First-principles data

When BiCa₇F₁₆LiLu₂S₄(1 0 0) [I4mm] is calculated with r2SCAN+rVV10, the specific surface energy is 0.82 J/m².

We ran r²SCAN on the (113) surface of MgRhIn [Fdd2] and found that its specific surface energy is 1.10 J/m².

When the (111) surface of Tl3AsTe3 [P213] is calculated with r2SCAN+rVV10, the specific surface energy is 0.32 J/m².

When WC-type tantalum arsenide(213̄1) is calculated with r2SCAN+rVV10, the specific surface energy is 2.16 J/m².